First-principles data

Q: What does r2SCAN molecular dynamics give for the recoil ejection of MoF from the surface of surface obtained by adding 5.1 F atoms per nm² to bare Mo(100) (kick along the outward normal to the group MoF as a whole with ligands that it shared with its neighbours, which has 9 Mo-Mo and 1 F-Mo bonds to the surface and whose Mo lies 1.48 Å below the highest atom, 0.79 nm² cell at 0 K, one trajectory after a recoil of 7.331 eV)?
A: The normal kinetic energy of MoF at 15.75 fs is 6.07 eV, the normal kinetic energy of MoF at 32.95 fs is 4.47 eV, the normal kinetic energy of MoF at 52.31 fs is 3.23 eV, the normal kinetic energy of MoF at 75.2 fs is 2.21 eV, the normal kinetic energy of MoF at 104.62 fs is 1.43 eV and the normal kinetic energy of MoF at 140.58 fs is 0.92 eV.